compound, method, remark, log10 of the forward rate constant in s⁻¹ at 200 °C, log10 of the forward rate constant in s⁻¹ at 300 °C, log10 of the forward rate constant in s⁻¹ at 400 °C, "log10 of the site-normalized backward rate constant in s⁻¹ at unit coverages, 300 °C", log10 of the probability of reaction per surface impingement from the gas at 300 °C
dissociation of adsorbed HCN into adsorbed CN and H on Mo/Si-terminated tetragonal MoSi2(110), harmonic transition-state theory on r2SCAN+rVV10//rev-vdW-DF2, the same calculation in rev-vdW-DF2 missed its lab check on barriers; a much lower path may exist, -2.4, 0.5, 2.5, 6.8, 0.0